{"compound": "Bi3AsS3", "space_group": "P21/m", "system": "(010) surface, 6.2 Å film", "method": "r2SCAN+D3(BJ)", "remark": "doubtful: the gap is so narrow that the bands may be crossed or inverted", "calculated electronic band gap [eV]": 0.08}
{"compound": "La2CoNiO6", "space_group": "R-3", "system": "(11-20) surface, 5.4 Å film", "method": "HSE06", "remark": "doubtful", "calculated electronic band gap [eV]": 0.95}
{"compound": "LaRhGa4SiGe", "space_group": "P4mm", "method": "rev-vdW-DF2", "remark": "doubtful: it includes the strain energy of another functional's geometry", "mixing energy relative to LaRhGa4Si2 and LaRhGa4Ge2 in the P4/mmm structure [meV per atom]": 3.048}
{"compound": "CaCuAl", "space_group": "I4/mmm", "system": "neutral point defect Cu_i, 30-atom cell, from the pure elements", "method": "PBEsol", "energy of formation [eV]": 0.65}
{"compound": "ThCr2Si2-type BaRu2As2", "method": "r2SCAN", "E_form [eV/atom]": -0.82}
{"compound": "Zr8In2C3N3", "space_group": "P-3m1", "method": "HSE06", "N(E) within ~0.4 eV of EF [states/eV per atom]": 0.206}
{"compound": "Ti5In", "space_group": "P-62m", "system": "neutral point defect In_Ti (next to 2 In and 10 Ti), 36-atom cell, In-rich", "method": "LDA", "remark": "doubtful: it includes the strain energy of another functional's geometry", "energy of formation [eV]": -0.69}
{"compound": "Cu8Si", "space_group": "I4/mmm", "system": "(100) surface, 15.0 Å film", "method": "LDA", "remark": "doubtful: it includes the strain energy of another functional's geometry", "specific surface energy [J/m2]": 2.31}